First-principles data

According to HSE06 hybrid DFT, MgCoMnGeO6 in R3 has a calculated band-gap energy of 3.4 eV.
According to HSE06 hybrid DFT, Hg$_{2}$STe in I-42d, no. 122 has a calculated band-gap energy of 0.0 eV.
According to HSE06 hybrid DFT, Ag3Mg2O2(AsO4) in Cm has a calculated band-gap energy of 2.2 eV.
According to HSE06 hybrid DFT, MoS$_{3}$Se$_{11}$V$_{6}$ in R3, no. 146 has a calculated band-gap energy of 0.9 eV.